Task: estimate the binary-encounter-Bethe (BEB) theory on G0W0 levels//ωB97X-D3(BJ) result for gaseous CF3Br (name: bromotrifluoromethane) (remark: not checked against measurements).
Answer: total ionization cross section at an incident electron energy of 12 eV 0.0176 Å², total ionization cross section at an incident electron energy of 15 eV 0.669 Å², total ionization cross section at an incident electron energy of 20 eV 2.05 Å², total ionization cross section at an incident electron energy of 30 eV 4.68 Å², total ionization cross section at an incident electron energy of 50 eV 7.34 Å² and total ionization cross section at an incident electron energy of 70 eV 8.28 Å²

Task: estimate the ωB97M-V//r2SCAN+rVV10 result for the ligand transfer F* + SiBr4 → Br* + SiFBr3, which hands Br to a top Mg atom (originally bonded to 5 F) on MgF₂ (110) (in-plane supercell area: 1.58 nm2) (remark: not checked against measurements).
Answer: ΔE of the deepest bound state found vs. the separated reactants -1.18 eV

Task: estimate the r2SCAN result for a V_O center in alpha-BeO (total magnetic moment 0 μB for q = 0 and 1 μB for q = -1) (remark: one charge is never the lowest (negative U)).
Answer: mass-weighted lattice relaxation ΔQ between the 0 and -1 charge states 1.36 amu^½ Å and largest shift in atomic position between the relaxed 0 and -1 charge states 0.19 Å

Q: What does RPBE give for the (V_Ag + Mn_Ag) complex in face-centered cubic Ag (minimum-energy geometry along the jump path) (remark: a rival form or path lies close; the same calculation in PBEsol missed its lab check)?
A: The V_rel is -7.2 Å³.